LAK run on NbRh3 [Pm-3m] finished: mean density of states in a window of roughly ±0.4 eV centred on EF = 0.630 states/eV per atom
PBEsol run on ordered HgS₀.₆Se₀.₄(100) slab [C2], 9.5 Å slab finished: calculated E_gap = 0.97 eV